{"compound": "Ti2SSe3", "system": "sheet", "method": "HSEsol", "calculated band gap [eV]": 0.00}
{"compound": "Sc2TaNbAg4", "space_group": "Pmm2", "method": "r2SCAN", "calculated band gap [eV]": 0.00}
{"compound": "tetragonal ZnAgZrC2", "space_group": "I-4m2", "system": "-2.4% (001) biaxial strain, out-of-plane dimension fixed", "method": "PET-OMAD-S (machine-learned potential)", "remark": "without LO-TO splitting", "highest zone-center phonon [cm⁻¹]": 686}
{"compound": "rhombohedral NbTa3TiC5", "space_group": "R3m", "system": "(10-10)-plane biaxial strain: +2.25%", "method": "PBE", "lattice constant c [Å]": 39.37, "density [g/cm³]": 10.84, "mean distance to the nearest neighbour [Å]": 2.223, "shortest distance from C to its first shell of neighbours [Å]": 2.195, "longest distance from C to its first shell of neighbours [Å]": 2.282, "strain normal to the (10-10) plane [%]": -1.345}